{"compound": "double perovskite ReSr2LiO6", "space_group": "#87", "method": "GGA-PBE", "calculated bandgap [eV]": 2.05}